{"formula": "GeSi₃", "sg": "#115", "case": "germanium-site tellurium, atomically ordered alloy", "xc": "DD-RSH-CAM", "remark": "a less sure level; may be too deep; this method missed its lab check", "(+2/+1) double donor level above the valence band [eV]": 0.49, "(+2/+1) double donor level below the conduction band [eV]": 0.41}
{"formula": "decomposition of surface-bound CH₃CHNHCH₃ to surface-bound CH₃CNHCH₃ and hydrogen adatom on Ru(0001)", "xc": "r2SCAN+rVV10//rev-vdW-DF2", "remark": "not checked against measurements", "ΔEr (each adsorbed species calculated separately) [eV]": -0.31}
{"formula": "gaseous Nb(NtBu)H2", "case": "name: (tert-butylimido)dihydridoniobium", "xc": "ωB97M-V//ωB97X-D3(BJ)", "remark": "not checked against measurements", "vertical ionization energy [eV]": 7.16, "vertical electron affinity [eV]": 0.52, "adiabatic electron affinity (EA_a) [eV]": 1.14, "vertical electron detachment energy of the anion [eV]": 1.55}
{"formula": "polycrystalline fluorite NiSi2 interconnect line with a 1 nm nonconducting liner", "case": "aspect ratio of 2, T = 295 K, totally diffuse walls, grain length matching line width", "xc": "r2SCAN + a Boltzmann-Landauer line model", "remark": "not checked against measurements; some of the line model's inputs missed their lab checks; the comparison may favor copper; the grain boundaries' resistance may not be converged", "R_line/R_Cu (2 nm liner) in a 10 nm wide trench": 4.47, "R_line/R_Cu (2 nm liner) in a 20 nm wide trench": 6.00, "R_line/R_Cu (2 nm liner) in a 50 nm wide trench": 6.77}
{"formula": "gas-phase reaction Sn(dmap)2 + H2O → Sn(OH)(dmap) + Hdmap", "case": "dmap: 1-dimethylamino-2-propoxo", "xc": "transition-state theory on CCSD(T)//PBE0-D3(BJ)", "remark": "not checked against measurements; the saddle lies below the separated products; the barrier from the reactants' complex may be much higher", "log10(k_obs/s⁻¹) under pseudo-first-order conditions, 100 Pa co-reactant, 200 °C": -2.3, "log10(k_obs/s⁻¹) under pseudo-first-order conditions, 100 Pa co-reactant, 300 °C": -1.6, "log10(k_obs/s⁻¹) under pseudo-first-order conditions, 100 Pa co-reactant, 400 °C": -1.0}
{"formula": "OH-terminated amorphous SiO₂ (4.1 OH nm⁻²)", "case": "trimethylaluminium adsorbed on a full inhibitor layer of (dimethylamino)trimethylsilane (bound by SiMe3(NMe2) + H* → SiC3H9* + C2H7N; 2.8 per nm²), supercell area 1.45 nm², p_gas = 10 Pa", "xc": "transition-state theory on r2SCAN+rVV10", "remark": "not checked against measurements; one patch of a glass that a learned potential made; the slab has a lower form; with estimated vibrations", "log10 θ_mol,eq (fractional, non-reactive) at 250 °C": -7.1}
{"formula": "the reaction Rh(C2H4)(PF3)2* → Rh(PF3)2* + C2H4* on Al/Rh-terminated RhAl(110)", "xc": "optB88-vdW//rev-vdW-DF2", "remark": "the same calculation in rev-vdW-DF2 missed its lab check; no saddle was found on the path", "ΔE_max of the proposed path vs. adsorbed reactant [eV]": 0.14}
{"formula": "the aqueous half-reaction [AsO3(OH)]²⁻ + 2 H⁺ + 2 e⁻ ⇌ [AsO2(OH)]²⁻ + H2O", "xc": "PBE0-D3(BJ)/SMD//B3LYP-D4 with no outer waters", "remark": "the same calculation in ωB97M-V/SMD missed its lab check; the method's mean absolute error on like measurements is 0.38 V", "standard reduction potential vs. SHE [V]": 0.04}
{"formula": "aqueous-phase water attack that breaks the Si-O bond of the Si oxynitride model cluster Si(NHSiH₃)(OSiH₃)(OH)-OSiH₃", "case": "associative pathway in pure water, 3 extra explicit H2O", "xc": "B3LYP-D4/C-PCM", "remark": "this method missed its lab check", "Gibbs energy change at 25 °C on going from the structure at the foot of the ωB97M-V barrier to the one at its top [kJ/mol]": 89.0}
{"formula": "OH-terminated amorphous Al₂O₃ (7.2 OH nm⁻²)", "case": "WCl5 adsorbed on a full inhibitor layer of acetylacetone (enol) (bound by Hacac + OH* → C5H7O2* + H2O; 3.6 per nm²), less one molecule per cell,, 1.11 nm² supercell", "xc": "transition-state theory on optB88-vdW//r2SCAN+rVV10", "remark": "not checked against measurements; one patch of a glass that a learned potential made; the slab has a lower form; with estimated vibrations", "Arrhenius activation energy Ea,des for desorption of the intact molecule, T = 400 °C [eV]": 1.10, "decadic logarithm of the molecular desorption rate constant in s⁻¹ at 250 °C": 7.5, "decadic logarithm of the molecular desorption rate constant in s⁻¹ at 400 °C": 9.8, "decadic logarithm of the molecular desorption rate constant in s⁻¹ at 550 °C": 11.3}
{"formula": "amorphous InGaZnO₄ with a surface OH density of 6.9 nm⁻²", "case": "surface O atom (bonded to Ga, and to Ta of the adsorbate; 0.3 Å above the adsorbate-free surface's top heavy atom) beside the adsorbed product of the step O-TaCl4* + H2O → O-TaCl3(OH)* + HCl (earlier: TaCl5 binds at O-H and loses Cl as HCl), adsorbed at an areal density of 0.86/nm²", "xc": "r2SCAN+rVV10", "remark": "one small patch, and a learned potential made the glass; the surface is metastable, as it has a lower form; the product may have lower forms", "bonded O–Ga distance [angstrom]": 1.81, "substrate–adsorbate bond distance d(O–Ta) [angstrom]": 1.82}
{"formula": "Co_5 cluster on the clean m-HfO₂(1̄11) surface", "case": "no reaction with the surface", "xc": "r2SCAN+rVV10", "remark": "this method missed its lab check; the flat form isn't level", "energy of the heaped or upright form less the flat-lying form [eV]": -0.02}
{"formula": "Br⁻ + SiCl₃ dissociation channel of isolated SiCl₃Br⁻", "xc": "ωB97M-V//ωB97X-D3(BJ)", "remark": "not checked against measurements", "dissociation energy at 0 K [eV]": 1.56}
{"formula": "gaseous TaClBr⁺", "case": "triplet, cation of: bromochlorotantalum", "xc": "PBE0-D3(BJ)//ωB97X-D3(BJ)", "remark": "the singlet is spin-contaminated, so the true gap is probably about twice this", "S–T gap E_singlet − E_triplet (without ZPVE) [eV]": 0.21}
{"formula": "SiF₄ on Ir(211)", "xc": "RPBE//rev-vdW-DF2", "remark": "the same calculation in rev-vdW-DF2 missed its lab check", "binding energy to the surface (negative if bound) [eV]": 0.14, "reaction energy to form it from the gases HF, SiH₄ and H₂ [eV]": -4.50}
{"formula": "aqueous cleavage of the Si-N bond of Si(OH)2-NH in the ring Si(OH)2NH(SiH2NH)3 (a cluster model of silicon nitride) by F⁻", "case": "associative pathway, 3 additional explicit waters, etchant concentration 1 mol/L", "xc": "LC-ωPBE-D3(BJ)/SMD//B3LYP-D4", "remark": "this method missed its lab check; ωB97M-V's Si-N barriers are far below those from measured etch rates", "Gibbs free energy barrier at 25 °C (largest rise from the reactants or any preceding minimum) [kJ/mol]": 82.6, "log10 of the Eyring rate constant per bond (s⁻¹) at 25 °C and 1 M etchant": -1.7}
{"formula": "cleavage of iodine from surface-bound AlH(CH₃)₂I, with AlH(CH₃)₂ and I both staying adsorbed, on θ-CuAl₂(001) terminated by aluminum", "xc": "rev-vdW-DF2", "remark": "this method puts whole depositions too far uphill", "ΔEr (each adsorbed species calculated separately) [eV]": -0.04}
{"formula": "aqueous cleavage of the Si-O bond of Si(OH)-O at a corner of the prism Si6O9, on the edge between its two triangles, whose other corners bear H (a cluster model of SiO2) by water", "case": "associative pathway in pure water, 3 extra explicit H2O", "xc": "r2SCAN-D4/SMD//B3LYP-D4", "remark": "this method missed its lab check; the change with temperature is unreliable", "base-10 logarithm of the per-bond Eyring rate (s⁻¹) in neat water at 80 °C": -1.1, "base-10 logarithm of the per-bond Eyring rate (s⁻¹) in neat water at 160 °C": -0.2}
{"formula": "a-InGaZnO (In:Ga:Zn = 4:2:3)", "case": "O atom (bonded to 1 In, 1 Ga and 2 Zn; 2.61 Å from the defect) at an O vacancy holding one H (charge +1; as H on metal; the missing O was bonded to 2 In and 2 Ga; nearest metals Ga at 1.8 Å, Ga at 2.1 Å, In at 2.5 Å, In at 2.5 Å and Zn at 3.2 Å)", "xc": "LAK on r2SCAN geometries", "remark": "such values missed their lab check; a learned potential made the glass", "¹⁷O QCC (C_Q) [MHz]": 3.89}
{"formula": "aqueous oxidation of the Ge-Ge bond of GeH2(GeH3)-GeH3 (a cluster model of germanium) by H2O2 with NH3", "case": "one-step oxidation by 1 molar preassociated etchant with 3 added explicit waters", "xc": "r2SCAN-D4/SMD//B3LYP-D4", "remark": "this method missed its lab check", "Gibbs free energy of the reactant complex relative to the separated reactants at 25 °C [kJ/mol]": 24.4, "Gibbs energy of the transition state relative to the separated reactants (2 Ge-O bonds form, Ge-Ge breaks and O-O breaks, 25 °C) [kJ/mol]": 103.5, "Gibbs free energy change from the separated reactants to the product complex at 25 °C [kJ/mol]": -309.1}
{"formula": "monoclinic ZrO₂", "sg": "#14", "case": "zirconium-site iron, charge +2, spin 3, about C1 symmetry, nucleus: Zr with 7 O at 2.04 to 2.28 Å, 3.13 Å from the atom with the most spin", "xc": "r2SCAN on HSE06 geometries", "remark": "not checked against measurements", "⁹¹Zr quadrupole coupling constant CQ [MHz]": -22.0}
{"formula": "splitting of chemisorbed CO₂ into adsorbed CO and an oxygen adatom on Si-terminated TaSi₂(101̄2)", "xc": "harmonic transition-state theory on rev-vdW-DF2", "remark": "this method missed its lab check on barriers", "log10 of the reactive sticking coefficient at 300 °C": -1.1}
{"formula": "clean RuAl(110) slab", "case": "Cl atom (bonded to W, and to Ru of the surface; Cl-W 2.42 Å, Cl-surface Ru 2.44 Å) of intact adsorbed WOCl4, adsorbed at an areal density of 1.00/nm²", "xc": "r2SCAN ΔSCF on r2SCAN+rVV10 geometries", "remark": "its lab check passed, but had no case like this; at best metastable, as a reacted form is lower", "Cl 2p3/2 core-level binding energy (CLBE, Fermi-level reference, aligned to one measured peak) [eV]": 198.59}
{"formula": "free-standing (001)-cut slab of Pbca TiO₂ (brookite) containing 7 layers of metal atoms", "case": "indices in the a, b, c = 9.2, 5.4, 5.1 Å setting, adsorbate-free", "xc": "r2SCAN+rVV10", "remark": "not checked against measurements; the k-mesh can miss a band edge", "electron affinity (EA) based on the bulk conduction band edge, averaged over the top and bottom surfaces [eV]": 4.76}
{"formula": "Si0.5Ge0.5(100)-(2×1), with one H on each dimer atom", "case": "Zr atom (in C6H18N3Zr; bonded to 3 N, and to Si of the surface) of the adsorbed product of the step Si-H* + Zr(NMe2)4 → Si-Zr(NMe2)3* + HNMe2, coverage 0.82 per nm²", "xc": "HSE06 ΔSCF on r2SCAN+rVV10 geometries", "remark": "its lab check passed, but had no case like this; one random arrangement of the alloy; its calibration, in a metal, may not carry over; the product may have lower forms; less sure for a transition metal in a compound", "BE(Zr 3d5/2) relative to E_vac of the surface prior to adsorption (single-line experimental calibration) [eV]": 184.99}
{"formula": "model 3 of a 4H-SiC slab with SiO₂-covered polar surfaces", "case": "added F atom (bonded to 1 Si at 1.60 Å; 0.9 Å into the amorphous SiO2 from the interface at the Si face (0001) of 4H-SiC) at a Si dangling bond (backed by three C) with added F (charge 0; 0.1 Å into the amorphous SiO2 from the interface at the Si face (0001) of 4H-SiC) in a stack", "xc": "HSE06", "remark": "one small model of the interface", "ground-state F partial charge from intrinsic atomic orbitals [e]": -0.54}
{"formula": "HfO₂:Ti (Pca2₁, Ti on 12.5% of cation sites)", "case": "single-domain (001) epitaxial film at +2% in-plane biaxial strain, single Hf₂₈Ti₄O₆₄ SQS, 1 ∥ long axis, 3 ∥ polarization defined relative to the fluorite phase", "xc": "LDA", "remark": "not checked against measurements", "elastic stiffness constant C11 [GPa]": 202, "elastic stiffness constant C22 [GPa]": 357, "elastic stiffness constant C33 [GPa]": 348, "elastic stiffness constant C23 [GPa]": 97, "elastic stiffness constant C13 [GPa]": 46, "elastic stiffness constant C12 [GPa]": 45}
{"formula": "reaction Ti(N(CH3)2)(Cp)* → Ti(Cp)* + N(CH3)2* on Al-terminated Al3Ti(110)", "xc": "harmonic transition-state theory on RPBE//rev-vdW-DF2", "remark": "the program warned about an electronic state", "log10 of the forward rate coefficient in s⁻¹ at 200 °C": 5.9, "log10 of the forward rate coefficient in s⁻¹ at 300 °C": 7.2, "log10 of the forward rate coefficient in s⁻¹ at 400 °C": 8.1, "log10 of the site-normalized backward rate constant in s⁻¹ at unit coverages, 300 °C": 3.6}
{"formula": "free pair of neutral carbon and tin atoms", "case": "collision: head-on, energy: CM frame, electronic state: lowest found", "xc": "scalar-relativistic Hartree-Fock", "remark": "not checked against measurements", "internuclear separation at closest approach for E = 1000 eV [angstrom]": 0.4261, "internuclear separation at closest approach for E = 3000 eV [angstrom]": 0.2714}
{"formula": "gaseous Nb(NH2)2", "case": "name: diamidoniobium", "xc": "CCSD(T)//ωB97X-D3(BJ)", "remark": "not checked against measurements", "vertical ionization energy [eV]": 6.86, "adiabatic ionisation potential (AIP) [eV]": 6.37}
{"formula": "cubic diamond (C)", "case": "boron interstitial, charge state q = 0, spin S = 1/2, defect density 1×10²⁰ cm⁻³", "xc": "r2SCAN + T-matrix and Boltzmann transport", "remark": "this method missed its lab check; leaves out scattering by the defect's spin or reorientation", "phonon heat conductivity at a temperature of 200 K [W/m·K]": 1310, "phonon heat conductivity at a temperature of 400 K [W/m·K]": 512, "phonon heat conductivity at a temperature of 600 K [W/m·K]": 417}
{"formula": "single Mo atom on free-standing ML 1T-TiS₂ with a top-bottom S vacancy pair at the shortest possible separation", "xc": "r2SCAN+rVV10", "remark": "not checked against measurements; the empty opening is metastable; a trap on the path costs more to leave; assumes that the spin changes freely", "barrier to cross the sheet from its landing position [eV]": 1.13}